Computed values

Sn3MgO4, 2D sheet, -0.75% biaxial strain in its plane
functional: DFT-PBEsol
energy relative to the unstrained cell: 1.235 meV/atom
mean in-plane stress, positive in tension: -0.649 N/m

rhombohedral MoSeTe (space group R3m), +4.5% shear strain between [1-100] and [0001]
functional: SevenNet-0+D3(BJ) (machine-learned potential)
energy relative to the unstrained cell: 1.642 meV/atom
shear stress: 0.559 GPa

GaSe, 2D sheet, +2.4% biaxial strain in its plane
functional: AM05
energy relative to the unstrained cell: 9.343 meV/atom
mean in-plane stress, positive in tension: 1.889 N/m

C, 2D sheet, -3% biaxial strain in its plane
functional: GFN1-xTB (tight binding)
energy relative to the unstrained cell: 77.08 meV/atom
mean in-plane stress, positive in tension: -16.93 N/m

orthorhombic BaZnF4 (space group Cmc21), +0.5% uniaxial strain along [100]
functional: DFT-PBEsol
energy relative to the unstrained cell: 0.099 meV/atom
uniaxial stress, positive in tension: 0.385 GPa

Ge4SSe2Te (space group Pm), +1% biaxial strain in the (001) plane
functional: rev-vdW-DF2
energy relative to the unstrained cell: 1.222 meV/atom
mean in-plane stress, positive in tension: 0.843 GPa

orthorhombic Zn5Se3Te2 (space group Imm2), -1% uniaxial strain along [001]
functional: Stillinger-Weber (force field)
energy relative to the unstrained cell: 0.525 meV/atom
uniaxial stress, positive in tension: -0.659 GPa

orthorhombic KBiHf2O6 (space group Amm2), +3% biaxial strain in the (001) plane
functional: DFT-PBE
remark: doubtful
energy relative to the unstrained cell: 21.69 meV/atom

monoclinic MnPt2CoB2 (space group Cm), +3.6% biaxial strain in the (001) plane, other dimensions held
functional: SevenNet-l3i5 (machine-learned potential)
energy relative to the unstrained cell: 32.12 meV/atom
mean in-plane stress, positive in tension: 10.98 GPa

WMoO6, 2D sheet, +4.5% biaxial strain in its plane
functional: DFT-PBE
energy relative to the unstrained cell: 31.31 meV/atom
mean in-plane stress, positive in tension: 5.440 N/m

In2TeS (space group Fmmm), +1.6% biaxial strain in the (001) plane
functional: DFT-PBEsol
energy relative to the unstrained cell: 2.068 meV/atom
mean in-plane stress, positive in tension: 0.883 GPa

trigonal CaZn2P2 (space group P-3m1), -3% biaxial strain in the (10-10) plane
functional: MACE-MPA-0+D3(BJ) (machine-learned potential)
energy relative to the unstrained cell: 16.55 meV/atom
mean in-plane stress, positive in tension: -4.884 GPa